Within r2SCAN, Ga7AlP3As5 (Cm) (+3% axial strain in the [001] direction) is found to have a calculated minimum direct energy gap of 1.004 eV.
Within PBE, Mn2Pt2GaBi (R3m) (AFM, alternating (0001) planes) is found to have a mean atomic volume of 20 Å3/atom.
Within PBE, Ta2ReMoS8 (Pmm2) is found to have a D(E) averaged from about 0.4 eV below to about 0.4 eV above EF of 0.492 states/eV per atom.
Within PET-OMat-S (machine-learned potential), NiPtCu6 (Fm-3m) (remark: without LO-TO splitting) is found to have a highest phonon wavenumber at q = 0 (without LO–TO splitting) of 259 cm⁻¹.